## VSiC2 in R3m
PET-MAD-S 1.6 (machine-learned potential) results
compression modulus: 222 GPa

## In3AgLa2 in P3m1
DFT (PBEsol) results
compression modulus: 61 GPa

## SnIrZrLi in F-43m
PET-OMat-S (machine-learned potential) results
compression modulus: 137 GPa

## Al5N2P2Sb in R3m
PET-OMat-S (machine-learned potential) results
compression modulus: 83 GPa

## Pt4MoNb in Pmmm
HSE06 hybrid DFT results
compression modulus: 290 GPa

## RhZrLu2 in P4/mmm
PET-OMat-S (machine-learned potential) results
compression modulus: 82 GPa

## K2MgZn2Se4 in C2/m
DFT (PBEsol) results
compression modulus: 31 GPa

## AlIn2Sc3N6 in P2/m
PET-OMAD-S (machine-learned potential) results
compression modulus: 196 GPa

## Sn2ZnN in C2/m
DFT (PBEsol) results
compression modulus: 71 GPa

## ordered Ba0.125Sr0.875Pb2 in Pm
PET-OMat-S (machine-learned potential) results
compression modulus: 27 GPa

## VTa3Nb2C3 in P3m1
PET-OMat-S (machine-learned potential) results
compression modulus: 224 GPa

## ordered Ga0.2Al0.8N in Imm2
DFT (PBEsol) results
compression modulus: 198 GPa